formula & space group & case & theory & result \\
\hline
MnNi$_{3}$Se$_{4}$ & P$\bar{4}$3m, #215 & S dopant on a Se site ($\mathrm{S_{Se}}$), 1 in 16 & HSE06 hybrid DFT & ΔE$_{sub}$ -0.30 eV \\
Ti$_{5}$Cu$_{3}$ & P4/mmm, #123 & Nb dopant on a Ti site ($\mathrm{Nb_{Ti}}$) (site 2 of 3), 1 in 20 & r2SCAN+rVV10 & N(E) within ~0.4 eV of E$_{F}$ 0.863 states/eV per atom \\